MgSeTeZn (R3m, #160), Sb substituting for Se (Sb(Se)), substitution level 1/7; LAK (remark: doubtful: it includes the strain energy of another functional's geometry); substitution energy: 3.09 eV
LaP2Rh2 (Fmmm, #69), As substituting for P (As(P)) (4-fold site), substitution level 1/12; PET-OMAD-S (machine-learned potential); substitution energy: 0.68 eV
Au7InSn2Sb2 (Fmmm), Ag substituting for Au (6-fold site), 1 in 14; SevenNet-0 (machine-learned potential); substitution energy: 0.53 eV
CoSn2 (I4/mcm, #140), Ti substituting for Sn (Ti(Sn)), substitution level 1/16; HSE06; substitution energy: -0.79 eV
ordered Cd0.25Zn0.75Se (Cm, #8), Mg substituting for Zn (Mg(Zn)) (site 1 of 3), substitution level 1/12; PBEsol; substitution energy: -1.05 eV
NbRhCuIn (F-43m), V substituting for Nb, 1 in 8; PBEsol; substitution energy: 0.56 eV
B2Ta3 (P4/mbm, #127), W substituting for Ta (W(Ta)) (12-fold site), substitution level 1/18; HSE06 (remark: doubtful: it includes the strain energy of another functional's geometry); substitution energy: -0.02 eV
CrGa3Ti4 (I4/mmm, #139), vanadium substituting for Ti, substitution level 1/16; r2SCAN; substitution energy: 0.82 eV
VPt14Zn (P4/mmm), Pd substituting for Pt (site 1 of 5), 1 in 28; HSE06 (remark: doubtful: it includes the strain energy of another functional's geometry); substitution energy: -0.29 eV
Hf3S5Te3Zr (Pm, #6), Bi substituting for Te (Bi(Te)) (next to 2 Hf and 1 Zr), substitution level 1/6; r2SCAN+D3(BJ); substitution energy: 1.51 eV
Al3Ga4N7 (Cm, #8), In substituting for Ga (In(Ga)) (site 4 of 4), substitution level 1/8; PBEsol; substitution energy: 1.58 eV
Cd3Mg3Se4Te2 (P3m1, #156), Sb substituting for Te (Sb(Te)) (next to 4 Cd), substitution level 1/8; PET-OMat-S (machine-learned potential); substitution energy: 1.37 eV
MoN3NbZr (P-3m1, #164), Ti substituting for Mo (Ti(Mo)), substitution level 1/8; r2SCAN; substitution energy: -3.72 eV
fluorite-type PtSn2 (Fm-3m, #225), Pb substituting for Pt (Pb(Pt)), substitution level 1/8; PET-MAD-S 1.6 (machine-learned potential); substitution energy: 2.98 eV
CaGe2PtSi (I4mm, #107), Cd substituting for Ca (Cd(Ca)), substitution level 1/5; HSE06; substitution energy: 3.07 eV
BaV3O8 (P21/m), N substituting for O (site 3 of 6), 1 in 32; LDA (remark: doubtful: it includes the strain energy of another functional's geometry); substitution energy: 2.89 eV